Si vacancy on the Si-terminated (112) surface of C11b MoSi2, top atoms shifted to the lowest form found in the cut's own cell / r2SCAN + transition-state theory with r2SCAN vibrations (remark: this method missed its lab check on pure metals' adatoms; may depend on the cell's size; this form of the face wouldn't be stable in equilibrium) / log10 of the defect's own diffusion coefficient in cm²/s at 300 °C (along [11-1]) -10.5